Simulation summary

dititanium nitride (Ti2N) [#136], Br bound to the N vacancy / r²SCAN (remark: not checked against measurements) / log10 of the vacancies per host atom needed to trap half of the Br (100 °C): -24.5 / log10 of the vacancies per host atom needed to trap half of the Br (400 °C): -13.3 / log10 of the vacancies per host atom needed to trap half of the Br (800 °C): -8.1
IrAl [#221], Br bound to the Ir vacancy / r²SCAN (remark: not checked against measurements; the real crystal is probably full of vacancies, unlike this ideal one; the small cell strains the interstitial, raising its energy) / log10 of the vacancies per host atom needed to trap half of the Br (100 °C): -73.5 / log10 of the vacancies per host atom needed to trap half of the Br (400 °C): -41.0 / log10 of the vacancies per host atom needed to trap half of the Br (800 °C): -26.0